{"compound": "CoNiSi₂", "space_group": "Pmm2", "system": "(110) face, 4.3 Å film", "method": "LDA", "net magnetic moment μ [μB per atom]": 0.0}